According to r2SCAN, the (100) LiNi3O4 surface [Cmmm, #65] has a surface formation energy of 0.9 J/m². At the r2SCAN level, the (010) surface of Zr2VCrAs2 [Pmc21] shows a surface formation energy of 1.9 J/m². At the r2SCAN+rVV10 level, the (100) surface of MgB2C2 [Pnnm] shows a surface formation energy of 1.7 J/m². At the r2SCAN level, the (01-13) Mn3TiVZr surface [P-3m1, #164] shows a surface formation energy of 2.1 J/m². At the r2SCAN+rVV10 level, the (11-20) Hg3K2Sn2 surface [R-3m, #166] shows a surface formation energy of 0.3 J/m². According to r2SCAN, the (103) AlFeMn surface [P4/mmm, #123] has a surface formation energy of 1.8 J/m². According to r2SCAN, the (01-12) bismuth indate surface [R3c, #161] has a surface formation energy of 0.8 J/m². At the r2SCAN level, the (0001) surface of Nb2W3Mo4 [P-3m1] shows a surface formation energy of 3.3 J/m². At the r2SCAN level, the (001) Al4B10FeMn9Zn surface [Amm2, #38] shows a surface formation energy of 1.8 J/m². According to r2SCAN, the (103) AsFeLa2N3Ti surface [P4/nmm, #129] has a surface formation energy of 1.2 J/m². At the r2SCAN level, the (111) Cl6Cs2Sb surface [I41/amd, #141] shows a surface formation energy of 0.1 J/m². According to r2SCAN, the (11-20) surface of rhombohedral B4C [R-3m] has a surface formation energy of 2.9 J/m². According to r2SCAN+rVV10, the (0001) Sb2Se5Sn2 surface [P-3m1, #164] has a surface formation energy of 0.2 J/m². According to r2SCAN, the (100) surface of Mn4RhAl [Amm2] has a surface formation energy of 1.9 J/m². At the r2SCAN level, the (11-20) ScZn2 surface [P63/mmc, #194] shows a surface formation energy of 1.5 J/m². According to r2SCAN, the (110) Na2O6OsV surface [C2/m, #12] has a surface formation energy of 0.9 J/m². According to r2SCAN, the (121) PdPt9 surface [P4/m, #83] has a surface formation energy of 1.7 J/m². According to r2SCAN, the (001) Mn8Sn5Ti7 surface [P4/m, #83] has a surface formation energy of 1.4 J/m². At the r2SCAN level, the (111) surface of Cu4PdO5 [Cccm] (remark: may be polar) shows a surface formation energy of 1.3 J/m². At the r2SCAN level, the (001) CMn7V surface [P4/mmm, #123] shows a surface formation energy of 1.9 J/m². At the r2SCAN level, the (110) IrMgSi2Y4 surface [I4/mcm, #140] shows a surface formation energy of 1.1 J/m². At the r2SCAN level, the (21-30) surface of Mg3ZnO4 [P-6m2] shows a surface formation energy of 1.3 J/m². At the r2SCAN level, the (101) surface of Li7SbSe2 [I4/mmm] shows a surface formation energy of 0.5 J/m². According to r2SCAN, the (001) CoHf4Pd11 surface [C2/m, #12] has a surface formation energy of 1.8 J/m².